Simulation summary

α-cristobalite SiO2(101) at a coverage of 4.9 NH2 nm⁻², band of the scissor of NH2 bonded to Si (7 modes per cell) at the reacting site before the step N-H* + HfCl4 → N-HfCl3* + HCl, A_cell = 1.6 nm²; r2SCAN+rVV10 (remark: not checked against measurements; one of several forms of this termination); IR intensity per cell with the field normal to the surface: 170 km/mol
V_C near SiO2/4H-SiC on the polar (0001) and (000-1) faces, in 4H-SiC, 1.3 Å from Si-face SiO2/4H-SiC(0001) interface 1, site coordinated by 4 Si; HSE06 (remark: one site in one model; includes a wider rearrangement of the stack; this method missed its lab check; includes rebonding); ΔQ (0/-2): 10.9 amu^½ Å
amorphous In-Zn-O with In:Zn = 1:5, Zn atom (bonded to 4 O; 2.28 Å from the defect) at interstitial H (charge -1; as a hydroxyl; nearest metals Zn at 2.3 Å, Zn at 2.4 Å, Zn at 2.4 Å, Zn at 2.5 Å and In at 2.8 Å); LAK on r2SCAN geometries (remark: such values missed their lab check; a learned potential made the glass; it may ionize in a larger cell; metals trap two of the electrons, and in HSE06 such forms are almost never as stable as charge +1); ⁶⁷Zn NMR quadrupolar coupling parameter C_Q: -8.0 MHz
β-Si3N4(0001) surface with 6.0 NH2 and 6.0 NH groups per nm², C atom (in C8H11O2Si; bonded to 2 C and Si) of the adsorbed product of the step N-H* + SiPh(OMe)3 → N-SiPh(OMe)2* + MeOH, areal coverage of 0.67 per square nanometer; r2SCAN on r2SCAN+rVV10 geometries (remark: the product may have lower forms); Bader atomic charge q(C) in the electronic ground state: -0.64 e; final-state partial charge on C from Bader analysis, including the charge of the core hole: -1.48 e; core-hole-induced increase in the adsorbate's Bader electron count (overestimates CT): 0.10